Calculated properties

Compound  System  Functional  Remark  E<sub>onset</sub> (O K-edge, σ = 0.25 Mb) [eV]  Centre of gravity of the oxygen K-edge X-ray absorption spectrum over 528–548 eV [eV]  O K-edge XANES peak energy (peak 1 of 3) [eV]  Photon energy of O K-edge absorption peak 2 of 3 [eV]  Energy of the 3rd of 3 peaks in the O K-edge XAS spectrum [eV]
InGaZnO<sub>4</sub> in the amorphous phase  O atom (neighbours Ga at 1.93 Å (which has 4 O), In at 2.16 Å (5 O), In at 2.17 Å (6 O), In at 2.34 Å (6 O); 2.5 Å from the defect) at an O vacancy (charge 0; the missing O was bonded to 3 In and 1 Ga; nearest metals In at 1.8 Å, In at 2.0 Å, In at 2.2 Å, Ga at 2.4 Å and Ga at 3.3 Å), broadening width 1 eV, energies corrected to reproduce the experimental peak in ZnO  r²SCAN with half a core hole  such values missed their lab check; a learned potential made the glass  531.66  538.64  534.4  538.4  539.9